First-principles data

perovskite superlattice with SrTiO3 and SrZrO3 layered parallel to the (001) plane, alternating layers 1 and 1 cation planes thick, mechanically free by HSE06 on r2SCAN+rVV10 geometries (remark: not checked against measurements) => ΔE vs. 0.5 SrTiO3 (perovskite) + 0.5 SrZrO3 (perovskite) 70.2 meV per formula unit